First-principles data

When melt-quenched amorphous Zr<sub>0.66</sub>Ti<sub>0.34</sub>O<sub>2</sub> is calculated with r2SCAN+rVV10 (remark: a learned potential made the glass; this method failed its lab check; its conductivities tend to be low), the thermal conductivity (Allen-Feldman, 100 K) is 0.485 W m⁻¹ K⁻¹, the thermal conductivity (Allen-Feldman, 150 K) is 0.705 W m⁻¹ K⁻¹, the thermal conductivity (Allen-Feldman, 200 K) is 0.864 W m⁻¹ K⁻¹, the thermal conductivity (Allen-Feldman, 250 K) is 0.977 W m⁻¹ K⁻¹, the thermal conductivity (Allen-Feldman, 400 K) is 1.16 W m⁻¹ K⁻¹ and the thermal conductivity (Allen-Feldman, 500 K) is 1.21 W m⁻¹ K⁻¹.

We ran r2SCAN+rVV10 on amorphous Ti67W24Si9 oxide (remark: a learned potential made the glass; this method failed its lab check; its conductivities tend to be low) and found that its thermal conductivity (Allen-Feldman, 100 K) is 0.385 W m⁻¹ K⁻¹, its thermal conductivity (Allen-Feldman, 150 K) is 0.538 W m⁻¹ K⁻¹, its thermal conductivity (Allen-Feldman, 200 K) is 0.650 W m⁻¹ K⁻¹, its thermal conductivity (Allen-Feldman, 250 K) is 0.733 W m⁻¹ K⁻¹, its thermal conductivity (Allen-Feldman, 400 K) is 0.879 W m⁻¹ K⁻¹ and its thermal conductivity (Allen-Feldman, 500 K) is 0.928 W m⁻¹ K⁻¹.

When melt-quenched amorphous As<sub>0.05</sub>Sb<sub>0.6</sub>Se<sub>0.35</sub> is calculated with r2SCAN+rVV10 (remark: a learned potential made the glass; this method failed its lab check; its conductivities tend to be low), the thermal conductivity (Allen-Feldman, 600 K) is 0.180 W m⁻¹ K⁻¹.

When melt-quenched amorphous Ge<sub>0.38</sub>As<sub>0.23</sub>Te<sub>0.39</sub> is calculated with r2SCAN+rVV10 (remark: a learned potential made the glass; this method failed its lab check; its conductivities tend to be low), the thermal conductivity (Allen-Feldman, 100 K) is 0.150 W m⁻¹ K⁻¹, the thermal conductivity (Allen-Feldman, 150 K) is 0.158 W m⁻¹ K⁻¹, the thermal conductivity (Allen-Feldman, 200 K) is 0.161 W m⁻¹ K⁻¹, the thermal conductivity (Allen-Feldman, 250 K) is 0.163 W m⁻¹ K⁻¹, the thermal conductivity (Allen-Feldman, 400 K) is 0.165 W m⁻¹ K⁻¹ and the thermal conductivity (Allen-Feldman, 500 K) is 0.165 W m⁻¹ K⁻¹.

We ran r2SCAN+rVV10 on melt-quenched amorphous Hf<sub>0.78</sub>Al<sub>0.22</sub>O<sub>1.89</sub> (remark: a learned potential made the glass; this method failed its lab check; its conductivities tend to be low) and found that its thermal conductivity (Allen-Feldman, 600 K) is 1.05 W m⁻¹ K⁻¹.

When amorphous Si58Mg21P21 oxide is calculated with r2SCAN+rVV10 (remark: a learned potential made the glass; this method failed its lab check; its conductivities tend to be low), the thermal conductivity (Allen-Feldman, 100 K) is 0.432 W m⁻¹ K⁻¹, the thermal conductivity (Allen-Feldman, 150 K) is 0.597 W m⁻¹ K⁻¹, the thermal conductivity (Allen-Feldman, 200 K) is 0.710 W m⁻¹ K⁻¹, the thermal conductivity (Allen-Feldman, 250 K) is 0.792 W m⁻¹ K⁻¹, the thermal conductivity (Allen-Feldman, 400 K) is 0.935 W m⁻¹ K⁻¹ and the thermal conductivity (Allen-Feldman, 500 K) is 0.988 W m⁻¹ K⁻¹.

We ran r2SCAN+rVV10 on melt-quenched amorphous Si<sub>0.71</sub>P<sub>0.18</sub>Y<sub>0.11</sub>O<sub>2.03</sub> (remark: a learned potential made the glass; this method failed its lab check; its conductivities tend to be low) and found that its thermal conductivity (Allen-Feldman, 100 K) is 0.399 W m⁻¹ K⁻¹, its thermal conductivity (Allen-Feldman, 150 K) is 0.536 W m⁻¹ K⁻¹, its thermal conductivity (Allen-Feldman, 200 K) is 0.631 W m⁻¹ K⁻¹, its thermal conductivity (Allen-Feldman, 250 K) is 0.702 W m⁻¹ K⁻¹, its thermal conductivity (Allen-Feldman, 400 K) is 0.833 W m⁻¹ K⁻¹ and its thermal conductivity (Allen-Feldman, 500 K) is 0.883 W m⁻¹ K⁻¹.

When melt-quenched amorphous Hf<sub>0.31</sub>Zr<sub>0.29</sub>La<sub>0.21</sub>Nb<sub>0.19</sub>O<sub>1.99</sub> is calculated with r2SCAN+rVV10 (remark: a learned potential made the glass; this method failed its lab check; its conductivities tend to be low), the thermal conductivity (Allen-Feldman, 100 K) is 0.416 W m⁻¹ K⁻¹, the thermal conductivity (Allen-Feldman, 150 K) is 0.569 W m⁻¹ K⁻¹, the thermal conductivity (Allen-Feldman, 200 K) is 0.681 W m⁻¹ K⁻¹, the thermal conductivity (Allen-Feldman, 250 K) is 0.761 W m⁻¹ K⁻¹, the thermal conductivity (Allen-Feldman, 400 K) is 0.888 W m⁻¹ K⁻¹ and the thermal conductivity (Allen-Feldman, 500 K) is 0.927 W m⁻¹ K⁻¹.

We ran r2SCAN+rVV10 on melt-quenched amorphous Sn<sub>0.37</sub>Ga<sub>0.35</sub>In<sub>0.28</sub>O<sub>x</sub> (remark: a learned potential made the glass; this method failed its lab check; its conductivities tend to be low) and found that its thermal conductivity (Allen-Feldman, 100 K) is 0.438 W m⁻¹ K⁻¹, its thermal conductivity (Allen-Feldman, 150 K) is 0.581 W m⁻¹ K⁻¹, its thermal conductivity (Allen-Feldman, 200 K) is 0.681 W m⁻¹ K⁻¹, its thermal conductivity (Allen-Feldman, 250 K) is 0.751 W m⁻¹ K⁻¹, its thermal conductivity (Allen-Feldman, 400 K) is 0.861 W m⁻¹ K⁻¹ and its thermal conductivity (Allen-Feldman, 500 K) is 0.894 W m⁻¹ K⁻¹.

We ran r2SCAN+rVV10 on melt-quenched amorphous silicon aluminum oxynitride (Al/(Si+Al) = 0.06, N/(N+O) = 0.13) (remark: a learned potential made the glass; this method failed its lab check; its conductivities tend to be low) and found that its thermal conductivity (Allen-Feldman, 600 K) is 1.21 W m⁻¹ K⁻¹.

When melt-quenched amorphous Al<sub>0.76</sub>Ta<sub>0.24</sub>O<sub>1.74</sub> is calculated with r2SCAN+rVV10 (remark: a learned potential made the glass; this method failed its lab check; its conductivities tend to be low), the thermal conductivity (Allen-Feldman, 100 K) is 0.414 W m⁻¹ K⁻¹, the thermal conductivity (Allen-Feldman, 150 K) is 0.638 W m⁻¹ K⁻¹, the thermal conductivity (Allen-Feldman, 200 K) is 0.812 W m⁻¹ K⁻¹, the thermal conductivity (Allen-Feldman, 250 K) is 0.943 W m⁻¹ K⁻¹, the thermal conductivity (Allen-Feldman, 400 K) is 1.17 W m⁻¹ K⁻¹ and the thermal conductivity (Allen-Feldman, 500 K) is 1.24 W m⁻¹ K⁻¹.

When melt-quenched amorphous Ge<sub>0.05</sub>P<sub>0.15</sub>Te<sub>0.45</sub>Se<sub>0.35</sub> is calculated with r2SCAN+rVV10 (remark: a learned potential made the glass; this method failed its lab check; its conductivities tend to be low), the thermal conductivity (Allen-Feldman, 600 K) is 0.136 W m⁻¹ K⁻¹.

When melt-quenched amorphous Sb<sub>0.06</sub>Se<sub>0.94</sub> is calculated with r2SCAN+rVV10 (remark: a learned potential made the glass; this method failed its lab check; its conductivities tend to be low), the thermal conductivity (Allen-Feldman, 100 K) is 0.125 W m⁻¹ K⁻¹, the thermal conductivity (Allen-Feldman, 150 K) is 0.131 W m⁻¹ K⁻¹, the thermal conductivity (Allen-Feldman, 200 K) is 0.133 W m⁻¹ K⁻¹, the thermal conductivity (Allen-Feldman, 250 K) is 0.134 W m⁻¹ K⁻¹, the thermal conductivity (Allen-Feldman, 400 K) is 0.135 W m⁻¹ K⁻¹ and the thermal conductivity (Allen-Feldman, 500 K) is 0.136 W m⁻¹ K⁻¹.

We ran r2SCAN+rVV10 on amorphous Si75Al25 oxynitride with 47% N (remark: a learned potential made the glass; this method failed its lab check; its conductivities tend to be low) and found that its thermal conductivity (Allen-Feldman, 600 K) is 1.52 W m⁻¹ K⁻¹.

When melt-quenched amorphous Ge<sub>0.42</sub>Se<sub>0.58</sub> is calculated with r2SCAN+rVV10 (remark: a learned potential made the glass; this method failed its lab check; its conductivities tend to be low), the thermal conductivity (Allen-Feldman, 100 K) is 0.155 W m⁻¹ K⁻¹, the thermal conductivity (Allen-Feldman, 150 K) is 0.167 W m⁻¹ K⁻¹, the thermal conductivity (Allen-Feldman, 200 K) is 0.171 W m⁻¹ K⁻¹, the thermal conductivity (Allen-Feldman, 250 K) is 0.174 W m⁻¹ K⁻¹, the thermal conductivity (Allen-Feldman, 400 K) is 0.177 W m⁻¹ K⁻¹ and the thermal conductivity (Allen-Feldman, 500 K) is 0.178 W m⁻¹ K⁻¹.

We ran r2SCAN+rVV10 on melt-quenched amorphous Ti<sub>0.62</sub>Mg<sub>0.38</sub>O<sub>1.62</sub> (remark: a learned potential made the glass; this method failed its lab check; its conductivities tend to be low) and found that its thermal conductivity (Allen-Feldman, 100 K) is 0.566 W m⁻¹ K⁻¹, its thermal conductivity (Allen-Feldman, 150 K) is 0.851 W m⁻¹ K⁻¹, its thermal conductivity (Allen-Feldman, 200 K) is 1.06 W m⁻¹ K⁻¹, its thermal conductivity (Allen-Feldman, 250 K) is 1.20 W m⁻¹ K⁻¹, its thermal conductivity (Allen-Feldman, 400 K) is 1.43 W m⁻¹ K⁻¹ and its thermal conductivity (Allen-Feldman, 500 K) is 1.50 W m⁻¹ K⁻¹.